DFT results

compound, system, theory, remark, result
substrate-free film of 10 cation layers cut parallel to (11-20) from a wurtzite-type AlN crystal (P63mc), "at +2% biaxial strain, bare", r²SCAN+rVV10, not checked against measurements, mean bond length of N bound to 3 cations (at the surface) 1.81 Å; mean Bader charge of N bound to 3 cations (at the surface) -2.34 e
substrate-free film of 2 cation layers cut parallel to (0001) from a wurtzite-type GaN crystal (P63mc), "2×2 cell, with 3 × (F⁻ added on the positive face and H⁺ added on the negative face) per 35 Å² cell", r²SCAN+rVV10, not checked against measurements, mean bond length of N bound to 3 cations (at the polarization's negative face) 1.88 Å; mean Bader charge of N bound to 3 cations (at the polarization's negative face) -1.61 e; mean bond length of NH bound to 3 cations (at the polarization's negative face) 1.96 Å; mean Bader charge of NH bound to 3 cations (at the polarization's negative face) -1.10 e